Calculated properties

When Li2IBr (space group P4/mmm) is calculated with GGA-PBEsol, the density ρ is 3.988 g/cc, the nearest-neighbor distance averaged over all atoms is 2.831 Å, the avg. distance from Br to its 6 NNs is 2.843 Å and the avg. distance from I to its 6 NNs is 2.843 Å.
When GaAs (-1% strain applied along the [110] axis) is calculated with GGA-PBEsol, the density ρ is 5.319 g/cc, the nearest-neighbor distance averaged over all atoms is 2.444 Å, the minimum first-shell coordination distance d_min of As is 2.444 Å, the maximum first-shell As–neighbour separation r_max is 2.451 Å and the mean strain normal to the load axis is 0.207 %. Experimentally, unstrained GaAs (F-43m) has a density of 5.31 g/cm³ (crystalline).